DFT results

Within r²SCAN+rVV10, a gain peak (mostly the symmetric C-H stretch of CH2 bonded to C and N) in the infrared difference spectrum (after less before, reacting groups only, field normal to the surface, 20 cm-1 line width) of the step O-H* + SiMe3(NEt2) → O-SiMe2(NEt2)* + CH4 on amorphous SiO2 with 4.1 OH/nm² (in-plane cell area of 1.5 nm²) (remark: such values missed their lab check in r2SCAN+rVV10; one small patch, and a learned potential made the glass; the product may have lower forms) is found to have a harmonic wavenumber of 2998 cm-1.
Within r²SCAN ΔSCF, an In atom (with a share of the trapped electrons; neighbours O at 2.13, 2.17 and 2.35 Å; nearest metal Zn at 2.64 Å; 2.64 Å from the defect) at interstitial H (charge -1; as a hydroxyl; nearest metals Zn at 2.2 Å, Zn at 2.3 Å, Zn at 2.4 Å, Zn at 2.4 Å and Zn at 2.5 Å) in a-InZnO (In:Zn = 1:5) (remark: not checked against measurements; a learned potential made the glass; metals trap two of the electrons, and in HSE06 such forms are almost never as stable as charge +1; includes a lasting rearrangement of the glass; without the cell's charged background, about 0.2 eV higher per unit of positive charge) is found to have a core-level In 3d binding-energy shift (relative to its element's mean in the defect-free film) of 0.05 eV.
A surface Hf atom (bonded to 3 O and 4 F, and to O of the adsorbate; 2.1 Å below the adsorbate-free surface's top heavy atom) beside intact adsorbed H2O2 on F-terminated m-HfO2(-111) (18.3 F nm⁻²) (at a coverage of 0.76/nm²) was studied in r²SCAN+rVV10 (remark: the surface is metastable, as it has a lower form; a bond of the surface opens), where its shortest bond length Hf-O equals 1.96 Å, its longest bond length Hf-O equals 2.29 Å, its shortest bond length Hf-F equals 2.04 Å, its longest bond length Hf-F equals 2.37 Å and its bond length Hf-O (to the adsorbate) equals 2.33 Å.
Within rev-vdW-DF2//r²SCAN+rVV10, the reaction HF(g) → F(surface) + 1/2 H2(g) on F-adsorbed Si(111) (θ = 11.7 F/nm², clean starting surface: 2×2 with adatoms and rest atoms) (surface area of 1.53 nm² per cell) (remark: r2SCAN+rVV10 missed its lab check on metals; a rebuilt layer, which a real surface needn't reach) is found to have a mean reaction energy (from zero up to this coverage) of -1.72 eV.
solid Ti(C10H24N2P)2(NMe2)2 (C10H24N2P has SMILES CN(C)P(=[N-])(C(C)(C)C)C(C)(C)C) (molecular crystal, space group P21/c, 4 formula units per primitive cell) was studied in rev-vdW-DF2, where its density equals 1.127 g/cm³ and its lattice constant along the unique axis equals 15.910 Å.
Within r²SCAN, interstitial He in Ta2N [P-31m] (another low site, He next to 4 Ta and 3 N, 1.44 Å from the nearest ideal Ta site) is found to have a vibrational energy ħω of He in the fixed host (lowest of three modes) of 35 meV, a vibrational energy ħω of He in the fixed host (middle of three modes) of 59 meV and a vibrational energy ħω of He in the fixed host (highest of three modes) of 96 meV.
an unsaturated bond on a Si atom bonded to three other Si atoms, close to the interface of HfO2 on Si(001) (0.6 Å into the Si from interface 1, the upper (001) face of Si against HfO2, total charge 0, reaction: Si-H + HF → Si-F + H2) was studied in r²SCAN (remark: one path at one site in one model; only H's modes are counted, with one too many at the saddle; not checked against measurements), where its zero-point correction to the forward barrier (with hydrogen) equals -0.079 eV, its zero-point correction to the forward barrier (with deuterium) equals -0.056 eV, its zero-point correction to the reverse barrier (with hydrogen) equals 0.000 eV, its zero-point correction to the reverse barrier (with deuterium) equals 0.000 eV, its zero-point correction to the reaction energy (with hydrogen) equals -0.080 eV and its zero-point correction to the reaction energy (with deuterium) equals -0.056 eV.
Within LAK on r²SCAN geometries, the F-43m AlAs host with carbon incorporated at 1.56% of the aluminum lattice positions (3.4×10²⁰ cm⁻³) (regularly spaced neutral dopants, constrained to the pristine r2SCAN cell, no SO coupling) (remark: not checked against measurements) is found to have a calculated mean energy of the majority-spin impurity band in the gap (above the valence band edge) of 1.29 eV, a calculated bottom of the majority-spin impurity band in the gap (above the valence band edge) of 1.01 eV, a calculated top of the majority-spin impurity band in the gap (above the valence band edge) of 1.37 eV, a filling of the majority-spin impurity band in the gap of 97 %, a share on C of the majority-spin impurity band in the gap of 23 % and a share on C's neighbors of the majority-spin impurity band in the gap of 42 %.
Ruthenium substituting for aluminum in InAl3P4 (indium aluminum phosphide) [P-43m] (atomically ordered alloy) was studied in r²SCAN (remark: the spin is unsure), where its unpaired electrons (charge +1) equals 0.0, its unpaired electrons (charge 0) equals 1 and its local moment on the Ru atom (charge 0, in its PAW sphere) equals 0.57 μB.
Within harmonic transition-state theory on optB88-vdW//rev-vdW-DF2, AlH3(N(CH3)3)(a) → AlH3(a) + N(CH3)3(a) over Ir (111) at a Cl precoverage of 6.8 per nm² (in-plane cell area 1.03 nm²) (remark: the same calculation in rev-vdW-DF2 missed its lab check on clean surfaces' barriers; an adsorbed state may be short-lived; it may split as it lands; only an estimate, as no saddle converged; may be too fast, as any rise to the separated fragments isn't counted) is found to have a log10 of the forward rate constant in s⁻¹ (200 °C) of -6.3, a log10 of the forward rate constant in s⁻¹ (300 °C) of -2.6 and a log10 of the forward rate constant in s⁻¹ (400 °C) of 0.0.
the gas-phase protolysis Rh(acac)(cod) + (CH3)2NNH2 → Rh(CH3N(CH3)NH)(cod) + Hacac (Hacac: acetylacetone (enol), acac: acetylacetonate, cod: 1,5-cyclooctadiene) was studied in ωB97X-D3(BJ), where its Rh-O distance (reacting bond in the first reactant) equals 2.05 Å, its Rh-O Mayer bond order (reacting bond in the first reactant) equals 0.70, its Hirshfeld charge on the Rh in the first reactant equals 0.34 e, its H-N distance (reacting bond in the second reactant) equals 1.01 Å and its H-N Mayer bond order (reacting bond in the second reactant) equals 0.99.
the gas-phase ligand exchange ScCp2Cl + AlCl3 → ScCpCl2 + AlCpCl2 was studied in collision-limit rate theory on r²SCAN-D4//ωB97X-D3(BJ) (remark: not checked against measurements; no saddle was found, and the real rate may be far lower; the pair may be trapped as a complex), where its log10 of an upper bound on the rate constant in cm³ molecule⁻¹ s⁻¹ (100 °C, high-pressure limit) equals -14.7, its log10 of an upper bound on the rate constant in cm³ molecule⁻¹ s⁻¹ (200 °C, high-pressure limit) equals -13.2, its log10 of an upper bound on the rate constant in cm³ molecule⁻¹ s⁻¹ (300 °C, high-pressure limit) equals -12.3 and its log10 of an upper bound on the rate constant in cm³ molecule⁻¹ s⁻¹ (400 °C, high-pressure limit) equals -11.6.
An In atom (bonded to 4 O; 3.14 Å from the defect) at interstitial H (charge -1; as a hydroxyl; nearest metals Zn at 2.6 Å, In at 2.7 Å, In at 3.0 Å, In at 3.1 Å and In at 3.1 Å) in a-In–Ga–Zn–O with cation ratio In:Ga:Zn = 2:1:1 was studied in LAK on r²SCAN geometries (remark: such values missed their lab check, which had only other elements; a learned potential made the glass; metals trap two of the electrons, and in HSE06 such forms are almost never as stable as charge +1; includes a lasting rearrangement of the glass), where its quadrupole coupling C_Q of ¹¹⁵In equals 256 MHz.
An O atom (bonded to 2 Ga and 1 Zn at 1.85 to 2.19 Å) in a-In–Ga–Zn–O with cation ratio In:Ga:Zn = 1:3:2 (melt-quench model no. 8, without defects) was studied in HSE06 on r²SCAN geometries (remark: such values missed their lab check; a learned potential made the glass), where its quadrupole coupling C_Q of ¹⁷O equals -3.46 MHz.
Within r²SCAN, Sn [I41/amd] (tI4 white-tin structure, shear on (110) along [001], others relaxed) is found to have a volume change (at 1.4% shear strain) of 0.0 %, a volume change (at 3.5% shear strain) of 0.1 % and a volume change (at 7% shear strain) of 0.2 %.
the transition state of the gas-phase ligand exchange SiH(N(CH3)2)3 + Si2H6 → SiH2(N(CH3)2)2 + CH3N(CH3)SiH2SiH3 (singlet pathway) was studied in ωB97X-D3(BJ), where its Si-N distance (breaking bond) equals 1.85 Å, its Si-N Mayer bond order (breaking bond) equals 0.78, its Si-H distance (breaking bond) equals 1.61 Å, its Si-H Mayer bond order (breaking bond) equals 0.60, its Si-H distance (forming bond) equals 1.88 Å and its Si-H Mayer bond order (forming bond) equals 0.26.